At the HSE06 ΔSCF on r²SCAN geometries level, an In atom (neighbours O at 2.13, 2.14, 2.18, 2.23 and 2.24 Å; H at 1.95 Å; nearest metal Zn at 3.29 Å; 1.95 Å from the defect) at an O vacancy holding one H (charge -1; as H on metal; the missing O was bonded to 4 In; nearest metals In at 2.0 Å, In at 2.2 Å, In at 2.3 Å, In at 2.6 Å and Zn at 3.5 Å) in amorphous In-Zn-O with In:Zn = 2:1 (remark: not checked against measurements; a learned potential made the glass; it may ionize in a larger cell; metals trap two of the electrons, and in HSE06 such forms are almost never as stable as charge +1; without the cell's charged background, about 0.2 eV higher per unit of positive charge) shows an In 3d core-level binding energy shift relative to the In average in the defect-free film of -0.25 eV.

At the harmonic transition-state theory on r²SCAN+rVV10//rev-vdW-DF2 level, H2O2* → OOH* + H* on Ni(111) (remark: the same calculation in rev-vdW-DF2 missed its lab check on barriers; only an estimate, as no saddle converged; a reactant or product has no intact minimum; further bonds break past the saddle) shows a log10 of the forward rate constant in s⁻¹ at 200 °C of 9.3, a log10 of the forward rate constant in s⁻¹ at 300 °C of 9.7, a log10 of the forward rate constant in s⁻¹ at 400 °C of 10.1 and a base-10 logarithm of the reactive sticking coefficient at 300 °C of -0.1.

According to r²SCAN, wurtzite Zn0.67Mg0.33O:Ge with 4.17% cation-site substitution and 4.17% of cation sites vacant for charge compensation (no applied stress, one SQS realization with cell contents Zn28Mg16Ge2O48) (remark: the same calculation in HSE06 missed its lab check) has a calculated bandgap (counting any defect levels) of 1.65 eV.

At the HSE06 level, Re on Al's site in GaAl7N8 [Cm] (an ordered alloy, on the 4b site with 4 N neighbours at a mean 1.89 Å, with the pure elements as reservoirs) (remark: a hybrid suits this metal reservoir poorly; not checked against measurements) shows an energy of formation for net charge 0 with the electron chemical potential at the VBM of 7.01 eV, an energy of formation for net charge -1 with the electron chemical potential at the VBM of 11.34 eV and an energy of formation for net charge -2 with the electron chemical potential at the VBM of 16.23 eV.

According to HSE06, a fluorine atom occupying an oxygen lattice site next to a niobium atom occupying a zirconium lattice site in monoclinic ZrO2 (ground-state structure at each charge state q) (remark: not checked against measurements) has a V_rel (q = +1, E_F = VBM) of -1.5 Å3 and a trace of the relaxation volume tensor for q = +1, E_F at the CBM of -2.1 Å3.

According to RPBE//rev-vdW-DF2, the elementary step Si2Cl6* → SiCl2SiCl3* + Cl* on Si-terminated MoSi2(112) (tetragonal phase) at an initial Cl* coverage of 6.5 nm⁻² (slab area 1.24 × 10⁻¹⁴ cm² per cell) (remark: the surface itself rearranges; the saddle has no imaginary mode on a rigid slab; the layer rearranges into a higher form than its reference, and a lower one may exist; may include a further rebuilding of the surface; the barrier may be too low, as DFT didn't follow the whole path; the reactant is unbound in this method, so this means little) has an E_a from the adsorbed reactant of 2.44 eV.

According to DD-PBE0 on HSE06 geometries, a fluorine atom occupying an oxygen lattice site next to an iron atom occupying a gallium lattice site in beta-Ga2O3 [C2/m, no. 12] (charge +1, spin 5/2, on the O site with 3 Ga at a mean 1.91 Å and the Ga site with 6 O at a mean 2.00 Å, about C1 symmetry, nucleus: O with 3 Ga at 1.89 to 2.05 Å and 1 Fe at 2.10 Å, 2.1 Å from the atom with the most spin) has an a_iso(¹⁷O) of -9.25 MHz, an anisotropic ¹⁷O hyperfine coupling constant b (A∥ = a + 2b) of -2.42 MHz, a ¹⁷O quadrupole coupling constant of -2.47 MHz and a site spin magnetisation (Voronoi-cell integration) of 0.074 electrons.

At the HSE06 level, an O vacancy near the interface of HfO2/SiO2 on Si(001) (model 2) (3.7 Å into the amorphous HfO2 from interface 3, the second interface of SiO2 with HfO2, at a site bonded to 3 Hf) (remark: one site in one model; one charge is only metastable; a lower structure may be missing; this method missed its lab check; includes rebonding) shows a ΔQ (+2/+1) of 10.5 amu^½ Å.